Crystal, Symmetry, System, Functional, Remark, Result
a single Mn adatom on Ag(111) under 1.5% of biaxial tension, -, -, DFT-PBEsol, the same calculation in r2SCAN+rVV10 missed its lab check on metal adatoms, "adatom adsorption energy E_ads (gas-phase atom as zero, negative if bound) -2.307 eV"
V_O + Cl near the interface of a-HfO₂ on a-SiO₂, -, "d_int = 2.7 Å (in a-HfO₂, from interface #1)", DFT-r2SCAN, one site in one model; a metastable level in HSE06; the glass itself may hold the carrier; the same calculation in HSE06 missed its lab check, -1/-2 CTL referenced to the VBM of amorphous HfO₂ 4.16 eV; -2/-3 CTL referenced to the VBM of amorphous HfO₂ 4.30 eV
the aqueous cleavage of the Si-Ge bond of SiF3-Ge(GeH3)3 (a cluster model of SiGe) by HF2⁻, -, "3 further explicit waters, etchant at 1 mol/L, associative path", ωB97M-V/SMD//B3LYP-D4, "this method missed its lab check; in ωB97M-V/SMD it lies below a neighboring minimum, so is no barrier from that side", "relative Gibbs energy of TS4 (hydrogen transfer, 25 °C, separated reactants taken as zero) -19.6 kJ mol⁻¹"
adsorbate-free NiAl(110), -, "ordered monolayer of the thiol C11H24S (R-SH → RS* + ½ H2, R = undecyl)", optB88-vdW on rev-vdW-DF2 geometries, "not checked against measurements; a small difference, which magnifies errors", grafting energy per additional molecule between grafting densities of 3.46 and 4.33 nm⁻² (negative = favourable) -2.1 eV
In-Zn-O in the amorphous phase (In:Zn at. ratio 1:3), -, "In atom (with a share of the trapped electrons; neighbours O at 2.14, 2.16, 2.17 and 2.22 Å; nearest metal In at 2.93 Å; 1.98 Å from the defect) at an O vacancy (charge 0; the missing O was bonded to 2 In and 1 Zn; nearest metals In at 2.0 Å, In at 2.1 Å, Zn at 2.6 Å, Zn at 2.8 Å and Zn at 3.4 Å)", DFT-r2SCAN, a learned potential made the glass; it may ionize in a larger cell, "gain ΔN_s in sphere-integrated s-state occupation, referenced to the same atom in the defect-free system 0.07"
product complex of the gas-phase ligand exchange Pt(MeCp)(CH3)3 + Al(C2H5)3 → Pt(C2H5)(MeCp)(CH3)2 + Al(C2H5)2(CH3), -, singlet state, ωB97X-D3(BJ), -, length of the Pt–C bond that is cleaved in the reaction 4.20 Å; Mayer bond index of the Pt-C bond that the reaction cleaves 0.00; length of the Al–C bond that is cleaved in the reaction 3.25 Å; Mayer bond index of the Al-C bond that the reaction cleaves 0.02; Pt–C distance (bond formed in the reaction) 2.07 Å; Mayer bond order of the Pt–C bond formed in the reaction 0.97
normal Si-Si bond close to the Si(001)/SiO₂ interface in model 3, -, "1.6 Å into the Si from interface 1, total charge 0, reaction: Si-Si + HCl → Si-Cl + H-Si", r2SCAN + harmonic transition-state theory, "one path at one site in one model; more than one step, with one saddle converged; only H's modes are counted; no tunnelling; not checked against measurements", "deuterium kinetic isotope effect (k_H/k_D) on the forward rate constant at 125 °C 2.7; deuterium kinetic isotope effect (k_H/k_D) on the forward rate constant at 400 °C 2.0; reverse-rate isotope ratio, H over D, at T = 125 °C 2.3; reverse-rate isotope ratio, H over D, at T = 400 °C 1.8"
O-site Cl in amorphous Ga-Zn mixed oxide ([Ga]:[Zn] = 5:1), -, -, DD-PBE0, a learned potential made the glass; not checked against measurements, SD of the (+1/-1) CTL over sites 0.37 eV
Ni, Fm3̄m, "A-type step on the (111) surface, no reconstruction, monolayer-high, from the (557) vicinal surface with 12.0 Å wide terraces", LDA on rescaled PBEsol geometries, such dipoles came out smaller than the few measured ones, step dipole moment per repeat unit (positive when it reduces the work function) 0.135 D
reaction AlH3(N(CH3)3)* → AlH2(N(CH3)3)* + H* on Al-terminated γ-TiAl(110) precovered with 8.8 CH3 per nm², -, A = 1.37 nm², rev-vdW-DF2, this method missed its lab check on clean surfaces' barriers; the surface itself rearranges; counts from the reactant's rearranged layer; the search may have missed a lower arrangement of the layer; may include a further rebuilding of the surface; the layer is metastable, "E_TS relative to the gas-phase reactant -0.68 eV; change in apparent activation energy relative to the clean surface, both measured from the gas phase 1.00 eV"
gaseous MnCp(CO)2(CNMe), -, name: dicarbonyl(cyclopentadienyl)(methyl isocyanide)manganese, PBE0-D3(BJ)//ωB97X-D3(BJ), not checked against measurements; the double hybrid and the other functionals disagree, IP_vert 6.84 eV; adiabatic ionisation energy 6.63 eV
a-SiCN:H with 21 at.% H (modeled as Si₄₆N₃₂C₂₆H₂₈), -, "reaction Si-H + HBr → Si-Br + H2 of one molecule with one Si-H bond, single 1.5 Å bond chosen as typical, d(Si–H) = 1.50 Å and d(Si–C) = 1.78, 1.82, 1.97 Å at the attacked Si, leaving H coordinated to 1 Si", PBE0-D3(BJ) on r2SCAN+rVV10 geometries, the glass is a bond-switching model; this glass's gap and easiest reactions may be those of defects, calculated E_LUMO − E_HOMO at Γ for the starting cell without the molecule 3.17 eV; calculated reactant-state energy gap of the cell at the Gamma point (molecule alongside) 3.20 eV; calculated HOMO–LUMO gap of the transition-state cell at Γ 2.60 eV; calculated zone-center band gap of the reacted supercell 3.24 eV
the reaction AlH(CH3)2* → Al(CH3)2* + H* on Al-terminated Al3Ti(110) precovered with 15.0 F per nm², -, 1.4 nm² cell, r2SCAN+rVV10//rev-vdW-DF2, this method puts whole depositions too far uphill; the surface itself rearranges; an adsorbed state may be short-lived; the layer has a lower arrangement that the search missed; may include a further rebuilding of the surface, Δ_rE for separately adsorbed species -1.43 eV
ordered Hf₀.₅Zr₀.₅O₂, Pc, "(N(O)–W(Hf)) defect complex, polar orthorhombic phase, Hf and Zr in alternate (001) planes, charge -1, spin 1, on the O site with 2 Hf and 2 Zr at a mean 2.19 Å, about C1 symmetry, nucleus: Hf with 7 O at 2.05 to 2.27 Å, 3.53 Å from the atom with the most spin", r2SCAN on HSE06 geometries, -, net spin within the atom's Voronoi cell 0.004 electrons
elementary step SiHCl₃* → SiHCl₂* + Cl* on the Si-terminated (110) surface of Mo₃Si at a preadsorbed Si coverage of 8.9 nm⁻², -, A = 1.35 nm², rev-vdW-DF2, not checked against measurements, Δ_rE for separately adsorbed species -0.83 eV
cubic perovskite SrTiO₃, -, Ce(Sr) center, DD-RSH-CAM, not checked against measurements, photoluminescence linewidth at 300 K for recombination of a conduction-band electron with the defect in charge state +2 0.74 eV